According to TASK, an In vacancy close to the interface between HfO2 and the In-terminated InAs(001) surface (1.0 Å into the InAs from interface 2, the lower cation-terminated (001) face of InAs against HfO2, at a site bonded to 2 As + 2 O) (remark: one site in one model; shallow levels aren't counted; the defect moves or rebonds away from this site) has a stable charge state q at EF = EV (InAs) of 3 e and a q (EF at InAs CBM) of 1 e.